DFT results

| Compound | Symmetry | Case | Functional | Result | experimental value |
|---|---|---|---|---|---|
| IrTeF$_7$ | No. 1 | - | r2SCAN+rVV10 | ρ 5.75 g/cm3; E$_{compound}$ − E$_{competing}$ phases 34 meV/atom; E$_{coh}$ 3.74 eV/atom | - |
| Ir$_2$Mn$_4$Si | No. 47 | - | DFT-r2SCAN | ρ 10.37 g/cm3; E$_{compound}$ − E$_{competing}$ phases 147 meV/atom; E$_{coh}$ 4.91 eV/atom; density of states at the Fermi level 0.30 per eV per atom | - |
| Al2RuVO6 | R3 | - | r2SCAN+U | ρ 5.33 g/cm3; E$_{compound}$ − E$_{competing}$ phases 97 meV/atom | - |
| Cr3Mn3In2 | P4/mmm | - | DFT-r2SCAN | ρ 6.99 g/cm3; E$_{compound}$ − E$_{competing}$ phases 74 meV/atom; E$_{coh}$ 3.07 eV/atom; density of states at the Fermi level 0.43 per eV per atom | - |
| strontium metaniobate | No. 38 | - | DFT-r2SCAN | ρ 4.94 g/cm3; E$_{coh}$ 6.60 eV/atom | SrNb2O6 (monoclinic, P21/c): density 5.11 g/cm³ (298 K) |
| FeCs$_3$I$_3$Br$_2$F | No. 1 | - | r2SCAN+U | ρ 3.66 g/cm3; E$_{compound}$ − E$_{competing}$ phases 66 meV/atom | - |
| InGa3N4 | P63mc | - | DFT-r2SCAN | ρ 6.40 g/cm3; E$_{compound}$ − E$_{competing}$ phases 29 meV/atom; E$_{coh}$ 4.24 eV/atom | - |
| Mo$_3$B | No. 62 | - | DFT-r2SCAN | ρ 9.43 g/cm3; E$_{compound}$ − E$_{competing}$ phases 94 meV/atom; E$_{coh}$ 5.94 eV/atom; density of states at the Fermi level 0.51 per eV per atom | - |
| IrCu$_2$O$_4$ | No. 10 | - | r2SCAN+rVV10 | ρ 8.46 g/cm3; E$_{compound}$ − E$_{competing}$ phases 53 meV/atom; E$_{coh}$ 4.72 eV/atom; density of states at the Fermi level 0.22 per eV per atom | - |
| bismuth diselenide | No. 12 | - | r2SCAN+D4 | ρ 6.67 g/cm3; E$_{compound}$ − E$_{competing}$ phases 37 meV/atom | - |
| MnCaLi$_3$N$_3$ | No. 148 | - | DFT-r2SCAN | ρ 3.04 g/cm3; E$_{compound}$ − E$_{competing}$ phases -25 meV/atom; E$_{coh}$ 3.86 eV/atom | - |
| Mo$_2$TaC$_2$ | No. 62 | - | DFT-r2SCAN | ρ 11.05 g/cm3; E$_{compound}$ − E$_{competing}$ phases 18 meV/atom; E$_{coh}$ 7.23 eV/atom; density of states at the Fermi level 0.42 per eV per atom | - |
| Pu2C3-type thorium sesquicarbide | - | - | DFT-r2SCAN | ρ 10.55 g/cm3; E$_{compound}$ − E$_{competing}$ phases 23 meV/atom; E$_{coh}$ 7.31 eV/atom; density of states at the Fermi level 0.37 per eV per atom | - |
| Fe$_2$LaGe$_2$ | No. 139 | - | DFT-r2SCAN | ρ 7.17 g/cm3; E$_{coh}$ 4.64 eV/atom; density of states at the Fermi level 0.552 per eV per atom | - |
| HfAu$_2$O$_5$ | No. 31 | - | DFT-r2SCAN | ρ 10.70 g/cm3; E$_{compound}$ − E$_{competing}$ phases 37 meV/atom; E$_{coh}$ 4.90 eV/atom | - |
| Sn$_2$HgCu$_2$O$_4$ | No. 6 | - | r2SCAN+rVV10 | ρ 8.66 g/cm3; E$_{compound}$ − E$_{competing}$ phases 84 meV/atom; E$_{coh}$ 4.26 eV/atom; density of states at the Fermi level 0.11 per eV per atom | - |
| MnLa$_2$BaO$_6$ | No. 63 | - | r2SCAN+U | ρ 6.13 g/cm3 | - |
| IrP$_2$O$_5$ | No. 2 | - | r2SCAN+rVV10 | ρ 5.40 g/cm3; E$_{compound}$ − E$_{competing}$ phases 152 meV/atom; E$_{coh}$ 5.36 eV/atom | - |
| MnCrTa2N2 | P4mm | - | DFT-PBEsol | ρ 12.77 g/cm3; E$_{compound}$ − E$_{competing}$ phases 53 meV/atom; density of states at the Fermi level 0.39 per eV per atom | - |
| Ni2AlZr2N5 | Pc | - | DFT-r2SCAN | ρ 6.09 g/cm3; E$_{compound}$ − E$_{competing}$ phases 130 meV/atom; E$_{coh}$ 5.86 eV/atom | - |
| SrNiC | Cm | - | DFT-r2SCAN | ρ 4.90 g/cm3; E$_{compound}$ − E$_{competing}$ phases 87 meV/atom; E$_{coh}$ 4.76 eV/atom; density of states at the Fermi level 0.49 per eV per atom | - |
| Hg₂AsBr | I4̄2d | - | r2SCAN+rVV10 | ρ 7.29 g/cm3; E$_{compound}$ − E$_{competing}$ phases 109 meV/atom; E$_{coh}$ 1.67 eV/atom | - |
| Mg$_5$RhC$_6$N$_{12}$ | No. 12 | - | DFT-r2SCAN | ρ 2.95 g/cm3; E$_{coh}$ 5.43 eV/atom | - |
| Sb$_2$SiTe$_5$ | No. 2 | non-spin-polarized | r2SCAN+rVV10 | ρ 5.77 g/cm3; E$_{coh}$ 2.97 eV/atom; density of states at the Fermi level 0.061 per eV per atom | - |